gaseous AuCl3, name: gold trichloride
functional: binary-encounter-Bethe (BEB) theory on Hartree-Fock orbitals with an ωB97M-V threshold
remark: not checked against measurements; Hartree-Fock's electronic state may differ from DFT's
total electron-impact ionization cross section Q_ion(12 eV): 0.211 Å²
total electron-impact ionization cross section Q_ion(15 eV): 1.57 Å²
total electron-impact ionization cross section Q_ion(20 eV): 4.63 Å²
total electron-impact ionization cross section Q_ion(30 eV): 9.07 Å²
total electron-impact ionization cross section Q_ion(50 eV): 12.8 Å²
total electron-impact ionization cross section Q_ion(70 eV): 13.7 Å²

polar orthorhombic (Pca21) ZrO2 with N on 3.12% of the anion sites and compensating vacancies on 1.56% of the O sites, (001) film at -2% biaxial strain, Zr32O61N2 cell
functional: DFT (r2SCAN)
remark: not checked against measurements
lattice constant a: 5.176 angstrom
b: 4.973 angstrom
c-axis lattice constant: 5.183 angstrom

clean (110) surface of molybdenum, reaction Mo(NtBu)2(NMe2)2 → Mo(NtBu)2(NMe2)* + NMe2* (Mo(NtBu)2(NMe2)2 = bis(tert-butylimido)bis(dimethylamido)molybdenum) at a full inhibitor layer of butanethiol (bound by BuSH → C4H9S* + ½ H2; 5.9 per nm²), 1.54 nm² slab cell, gas phase at 10 Pa
functional: transition-state theory on r²SCAN+rVV10
remark: not checked against measurements; a surface atom is drawn up, over an unknown barrier; from a constrained structure, not a true saddle; its electronic state is in doubt; the top may be a constrained point on the way into the layer; with estimated vibrations
Arrhenius activation energy of the reaction from the adsorbed state at 250 °C: 7.70 eV
log10 of the frequency factor for reaction of the adsorbed molecule in s⁻¹ at 250 °C: 9.5
log10(k/s⁻¹) from the adsorbed state at 250 °C: -64.6
log10 of the reactive sticking coefficient at 250 °C: -79.0

In-Ga-Zn oxide (amorphous, 3:1:2 metal atomic ratio), O atom (bonded to 3 In and 1 Zn; 2.86 Å from the defect) at interstitial H (charge -1; as H on metal; nearest metals Ga at 1.8 Å, In at 1.8 Å, Zn at 2.9 Å, In at 3.0 Å and In at 3.3 Å)
functional: LAK on r²SCAN geometries
remark: such values missed their lab check; a learned potential made the glass; usually not the lowest form at this charge
C_Q (e²qQ/h) of ¹⁷O: 1.42 MHz

Al substituting for Si at the (011) twin boundary in MnP-type NiSi, substituting for Si 0.9 Å from the boundary plane, one solute atom per 0.66 nm²
functional: DFT (r2SCAN)
remark: not checked against measurements
bulk-to-segregation-site energy difference for the solute, substitutional in bulk NiSi as reference (negative = exothermic segregation): 0.07 eV

EI fragmentation V(SH)4 + e⁻ → [SH]⁺ + V(SH)3 + 2e⁻ (gas phase)
functional: CCSD(T)//ωB97X-D3(BJ)
remark: not checked against measurements; some of this molecule's thresholds have a large triples correction
thermochemical threshold E_th(0 K): 13.20 eV

a-InGaZnO4 (low density, 4.75 g/cc), O atom (neighbours Zn at 1.97 Å (which has 3 O), Zn at 2.11 Å (3 O), In at 2.15 Å (5 O), In at 2.16 Å (5 O); 2.72 Å from the defect) at an O vacancy holding one H (charge +1; as H on metal; the missing O was bonded to 1 In and 3 Zn; nearest metals Zn at 1.9 Å, In at 1.9 Å, Zn at 2.0 Å, Zn at 3.1 Å and Zn at 3.2 Å)
functional: HSE06 on r²SCAN geometries
remark: such values missed their lab check; a learned potential made the glass
C_Q (e²qQ/h) of ¹⁷O: 2.63 MHz
η_Q: 0.58

Cu substituting for Al at the Σ9 (221)[1-10] symmetric tilt grain boundary in CsCl-type RuAl, solute concentration at the boundary of 1 atom/0.80 nm²
functional: RPBE
remark: not checked against measurements
change in ideal work of separation per segregant atom, Rice-Wang thermodynamic model, segregant remaining at its as-fractured site (negative if embrittling): -0.13 eV

loss of one H atom from adsorbed CH3C(CH)NCHCHN to the Al/Ni-terminated NiAl(110) surface, leaving CH3C(C)NCHCHN* and H*
functional: rev-vdW-DF2
remark: this method missed its lab check
E_TS − E_IS, with the adsorbed reactant as initial state: 0.80 eV

ScAuAl (space group P-62c), geometry optimized at the r²SCAN level
functional: PBEsol + Boltzmann transport with a constant mean free path
remark: the same calculation in r2SCAN missed its lab check; so anisotropic that a polycrystal's value can lie far from the mean
low-field ordinary Hall constant at 295 K for a field applied along the a direction (positive if hole-like): 3.78 ×10⁻¹⁰ m³/C
weak-field ordinary Hall constant at 295 K for a c-axis field (positive if hole-like): 26.9 ×10⁻¹⁰ m³/C
low-field ordinary Hall constant at 295 K, averaged over field directions (positive if hole-like): 11.5 ×10⁻¹⁰ m³/C

In-Ga-Zn oxide (amorphous, 4:2:3 metal atomic ratio), O atom (bonded to 2 In and 1 Ga at 1.85 to 2.14 Å), pristine, quenched model 5
functional: DFT (r2SCAN)
remark: such values missed their lab check; a learned potential made the glass
C_Q (e²qQ/h) of ¹⁷O: 4.85 MHz
η_Q: 0.27

gas-phase reaction between MoCl5 and SiH3 yielding MoCl4 and SiH3Cl by abstraction
functional: ωB97X-D3(BJ)
internuclear separation of the reacting Mo–Cl bond in the first reactant: 2.28 angstrom
first-reactant Mayer bond order for the Mo–Cl bond that undergoes reaction: 1.13
atomic charge of Mo in the first reactant from Hirshfeld population analysis: 0.65 e